With r²SCAN, we obtain for MoO3 (R3c) a mean onsite force constant of the molybdenum atoms of 727 N/m and a mean onsite force constant of the oxygen atoms of 265 N/m.